With r²SCAN, we obtain for O_i near the a-Al<sub>2</sub>O<sub>3</sub>/a-InGaZn<sub>4</sub>O<sub>7</sub> interface (0.7 Å into the amorphous Al2O3 from interface 1, bonded to 1 Al + 3 Zn at charge +1, bonded to 1 Al + 1 Ga + 1 Zn at charge -2) (remark: one site in one model; shallow levels aren't counted; the defect moves or rebonds away from this site; its depth differs with its charge) a q(E<sub>F</sub> = E<sub>VBM</sub>), a-InGaZn<sub>4</sub>O<sub>7</sub> of 1 e and a defect charge state with the Fermi level at the conduction band edge of amorphous InGaZn<sub>4</sub>O<sub>7</sub> of -2 e.